BiCu3S3 [P212121]; a search for surface states (r2SCAN+rVV10); calculated total extent of surface states into the band gap 0.00 eV; calculated band gap narrowing due to occupied surface states 0.00 eV; calculated intrusion of empty surface bands into the bulk gap 0.00 eV
tetragonal Y$_{2}$O$_{2}$Te [I4/mmm]; a search for surface states (r2SCAN); calculated total extent of surface states into the band gap 0.07 eV; calculated band gap narrowing due to occupied surface states 0.00 eV; calculated intrusion of empty surface bands into the bulk gap 0.07 eV